Simulation summary

According to DFT-r2SCAN, orthorhombic La₉Ni₅O₁₉ (space group Imma) has a net moment of 0.0 μB/atom.
At the DFT-HSE06 level, orthorhombic Ba₂GeO₄ (space group Pnma) shows a theoretical band gap of 5.9 eV.